Compound & Symmetry & Case & Theory & Remark & Result \\
\hline
the gas-phase reaction GaMe2Br → GaMe2 + Br & - & - & a collision-limit estimate on ωB97M-V//PBE0-D3(BJ) & not checked against measurements & upper limit of log10 k∞ (k∞ in s⁻¹) at 200 °C -26.5; upper limit of log10 k∞ (k∞ in s⁻¹) at 300 °C -19.0; upper limit of log10 k∞ (k∞ in s⁻¹) at 400 °C -13.7 \\
amorphous Si₃N₄ with 4.3×10¹⁴ cm⁻² NH₂ and 4.3×10¹⁴ cm⁻² NH & - & Mo(C6H6)2 adsorbed on a full inhibitor layer of acetic acid (bound by AcOH + NH2* → C2H3O2* + NH3; 4.3 per nm²), less one molecule per cell,, 1.16 nm² cell, gas at 10 Pa & transition-state theory on rev-vdW-DF2//r2SCAN+rVV10 & not checked against measurements; a structure isn't fully relaxed; one patch of a glass that a learned potential made; the slab has a lower form; with estimated vibrations & log10(equilibrium coverage) of the molecularly adsorbed species at 250 °C, as a fraction of sites and with reactions neglected -6.4 \\
bare TiN(100) & - & tetraisopropoxohafnium adsorbed, 1.78 nm² cell, gas at 10 Pa & transition-state theory on r2SCAN+rVV10 & not checked against measurements & log10(equilibrium coverage) of the molecularly adsorbed species at 250 °C, as a fraction of sites and with reactions neglected 0.0 \\
zinc-blende SiGe & F4̄3m & Rh substituting for Si, an ordered alloy, net spin 0 μB at charge +1 and 1 μB at charge 0 & HSE & the same atoms are lower as another defect; such barriers missed their lab check, and real ones can be far lower & Marcus barrier for electron capture in charge state +1 0.36 eV; hole capture barrier from Marcus theory (initial charge state 0) 0.19 eV \\
Si dangling bond (backed by one Ge, one O and one Si) with Sb in place of the Si near the interface of HfO2/SiO2 on Si0.75Ge0.25(001) strained to Si & - & 0.6 Å into the Si0.75Ge0.25 from interface 1, the upper (001) face of Si0.75Ge0.25 against SiO2 & HSE & one site in one model; not checked against measurements & passivation reaction energy (negative if exothermic) exchanging atoms with rhombohedral Sb and Si (Fermi level at mid-gap of Si0.75Ge0.25) 0.23 eV \\
free-standing Hf₀.₅Zr₀.₅O₂ slab (parent phase: monoclinic P21/c, orientation: (1̄11), cation layers: 5) & - & Hf and Zr in alternate planes, with 1 H2O taken up on each face per 44 Å² cell & r2SCAN+rVV10 & not checked against measurements; sensitive to the arrangement of H & mean bond distance of OH bridging 2 cations on the side with the higher vacuum level 2.16 Å; mean Bader charge on OH coordinated to 2 cations on the higher-vacuum-level side -0.67 e \\
the gas-phase ion-pair formation e⁻ + ZrF4(OH2) → ZrF3(OH2)⁺ + F⁻ + e⁻ & - & - & r2SCAN-D4//ωB97X-D3(BJ) & not checked against measurements & thermochemical onset at 0 K 9.68 eV \\
OH-covered Cu₂O(100) (5.6 bridging OH per nm²), a model for native Cu oxide & - & reaction HfCp(NMe2)3 → Hf(C5H5)(NMe2)2* + NMe2* (with further changes of bonds; HfCp(NMe2)3 = (cyclopentadienyl)tris(dimethylamido)hafnium), 1.43 nm² cell, gas at 10 Pa & transition-state theory on r2SCAN+rVV10 & this method missed its lab check on sticking probabilities; a lower path may exist; with estimated vibrations & base-10 logarithm of the Arrhenius A factor for reaction from the adsorbed precursor state in s⁻¹ at 250 °C 11.6; log10(k/s⁻¹) from the adsorbed state at 250 °C 5.7 \\
wurtzite GaN & - & F-Mg pair (Fᵢ–Mg_Ga), in its lowest form at each charge & r²SCAN & not checked against measurements & ε(-/2-) − E_v 0.87 eV; d(E_T − E_V)/dp, -1/-2 level -4 meV/GPa; pressure derivative of the (-1/-2) level depth below the conduction-band minimum 39 meV/GPa \\
homogeneous gas reaction MoOF₄ + HI → Mo(OH)F₄I (addition route) & - & - & PBE0-D3(BJ)//ωB97X-D3(BJ) & not checked against measurements & heat of reaction ΔH at 298 K 57.0 kJ mol⁻¹ \\
a-InGaZnO₄ (cooling rate 270 K/ps) & - & O atom (bonded to 2 Ga; 3.86 Å from the defect) at an O vacancy holding one H (charge -1; as H on metal; the missing O was bonded to 1 In, 1 Ga and 1 Zn; nearest metals Zn at 1.5 Å, Ga at 2.0 Å, In at 2.8 Å, In at 3.2 Å and Ga at 3.3 Å) & LAK on r2SCAN geometries & such values missed their lab check; a learned potential made the glass; it may ionize in a larger cell; metals trap two of the electrons, and in HSE06 such forms are almost never as stable as charge +1 & nuclear quadrupole coupling constant C_Q of ¹⁷O -5.60 MHz \\
gas-phase DEA reaction ScCl₂I + e⁻ → ScCl₂⁻ + I & - & - & r2SCAN-D4//ωB97X-D3(BJ) & not checked against measurements & thermochemical onset at 0 K 2.37 eV \\
cubic GaAs & F4̄3m & Fe on Ga's site at the As core of the 90° Shockley partial, Burgers vector 1/6⟨112⟩, line along ⟨110⟩, glide plane (111), core structure: glide set, with the double-period reconstruction, one defect per 16.0 Å of line & r²SCAN & - & nearest-neighbor distance of Fe at the dislocation core, charge state -1 2.45 Å; Löwdin charge on Fe at the dislocation core in charge state -1 0.95 e; Hirshfeld moment on the Fe atom at the dislocation core (q = -1) 3.33 μ_B; distance r from the core center, most stable site, charge state -1 0.7 Å; Voronoi excess volume, before segregation, of its most favourable core site at charge -1 3.0 % \\
Ti3AlC2 & P63/mmc & r2SCAN structure & GGA-PBEsol & - & ballistic-limit conductance per cross-sectional area, current crossing the (0001) plane 0.173 ×10¹⁵ S/m²; ballistic-limit conductance per cross-sectional area, current crossing the (101̄0) plane 0.464 ×10¹⁵ S/m²; ballistic-limit conductance per cross-sectional area, current crossing the (112̄0) plane 0.450 ×10¹⁵ S/m²; ballistic-limit conductance per cross-sectional area, current crossing the (101̄1) plane 0.460 ×10¹⁵ S/m² \\
the reaction Co(acac)2* → Co(CH3C(O)CHC(CH2)O)(acac)* + H* on Al/Co-terminated CoAl(110) & - & acac: acetylacetonate & harmonic transition-state theory on RPBE//rev-vdW-DF2 & the program warned about an electronic state & log10 of the reverse reaction rate per site in s⁻¹ at unit coverages and 300 °C 1.8 \\
α-quartz SiO2 & P3221 & Zr on Si's site, in its lowest form at each charge & HSE & not checked against measurements & defect relaxation volume for q = 0 23.8 Å³; strain derivative of the formation energy in charge state 0 under tensile biaxial strain in the (001) plane -89 meV/%; rate of change of the formation energy with uniaxial-stress tensile strain along [100], q = 0, lowest value over orientations -70 meV/%; strain derivative of the defect formation energy for uniaxial stress along [100] (tensile strain positive), charge state 0, maximum over defect orientations 12 meV/% \\
hydrogenated amorphous silicon, with 10% H (modelled as H12Si108) & - & reaction Si-Si + H2O → Si-OH + H-Si of one molecule with one Si-Si bond, at one 2.43 Å bond picked for a low transition state and for a low product, with the attacked Si bonded to 4 Si, and the leaving Si to 4 Si at angles of 62°, 91° and 119° to the bond & rev-vdW-DF2 on r2SCAN+rVV10 geometries & barely checked against measurements; a learned potential made the glass; some cells of the glass have a lower form; probably about 0.2 eV too low, to judge by coupled cluster on molecules; the highest of 2 saddles & transition state energy E_TS (referenced to the free gas and pristine glass) 0.78 eV \\
monoclinic HfO2 & P21/c & interstitial B, charge -1, C1 symmetry, atom: the defect's B, with 1 O and 3 Hf as neighbours & r²SCAN & - & single-atom spring constant k_max along the stiffest direction with all other atoms clamped 31.9 eV/Å²; on-site IFC (intermediate axis, other atoms fixed) 16.2 eV/Å²; self-force constant along the softest principal axis with the rest of the lattice frozen 6.18 eV/Å² \\
aqueous equilibrium [In(C2O4)2(H2O)2]⁻ + C2O4²⁻ ⇌ [In(C2O4)3]³⁻ + 2 H2O & - & ligand, in any protonation state: oxalate & ωB97M-V/SMD//B3LYP-D4 with no outer waters & this method missed its lab check; the method's mean absolute error on like measurements is 8.1 log units & common logarithm of the equilibrium binding constant at 25 °C 13.4; Δ_rG° at 25 °C -76.5 kJ mol⁻¹ \\
dissociation of AlFBr into AlBr and F in the gas phase & - & - & r2SCAN-D4//ωB97X-D3(BJ) & not checked against measurements & BDE(0 K) 4.92 eV \\
bare CoSi2(111), ending in a Si-Co-Si trilayer & - & surface Co atom (bonded to 7 Si, and to Ta of the adsorbate; 0.2 Å below the adsorbate-free surface's top heavy atom) beside reacted Ta(NMe2)5 (split into C8H24N4Ta (on Co and Si) and C2H6N (on Si)), coverage 0.91 per nm² & PBEsol ΔSCF on r2SCAN+rVV10 geometries & its lab check passed, but had no case like this; other products may be lower & Co 2p3/2 core-level shift with respect to the substrate line -0.04 eV \\
tetragonal Pt₈Ti & I4/mmm & - & r²SCAN & not checked against measurements & electron-phonon coupling constant λ 0.367; transport e-ph coupling strength in the a direction, λ_tr,a 0.385; λ_tr along the c axis 0.395; Allen-Dynes logarithmic average phonon frequency 12.4 meV \\
Al(CH₃)₂Cl* on Mo(110) & - & - & detailed balance with unit sticking on rev-vdW-DF2 & this method missed its lab check on binding energies; some starts fell apart, so it may be short-lived & log10 of the thermal desorption rate constant k_des in s⁻¹ at 200 °C -2.8; log10 of the thermal desorption rate constant k_des in s⁻¹ at 300 °C 0.9; log10 of the thermal desorption rate constant k_des in s⁻¹ at 400 °C 3.4 \\
Si-I & - & H-Sn pair (Hᵢ–Sn_Si), net spin 0 μB at charge +1 and 1 μB at charge 0, in a metastable form at charge +1 & r²SCAN & one charge is never the lowest (negative U); one charge would lose its carrier to a band; from an extrapolated curve; such barriers missed their lab check, and real ones can be far lower & classical electron-capture energy barrier from the crossing of the configuration-coordinate curves, initial charge +1 1.92 eV \\